compound & symmetry & system & functional & MLIP-predicted per-axis RMS thermal displacement of Ca atoms at 298 K [Å] \\
\hline
Ca3Y5Al4 & P4/mmm & element: Ca & PET-MAD, harmonic, on a structure that the potential relaxed and DFT didn't & 0.137 \\